Computed values

clean (110) surface of tungsten, surface W atom (bonded to 10 W, and to Cl of the adsorbate; level with the adsorbate-free surface's top heavy atom; one of 7 alike) beside reacted WCl5 (split into Cl3W (on W) and 2 × Cl (on W)), coverage 0.88 per nm²
functional: PBEsol ΔSCF on r2SCAN+rVV10 geometries
remark: its lab check passed, but had no case like this; other products may be lower
core-level W 4f7/2 binding energy (from the Fermi level, calibrated to one measured line): 31.22 eV
core-level W 4f7/2 binding-energy shift (relative to the substrate's own line): -0.18 eV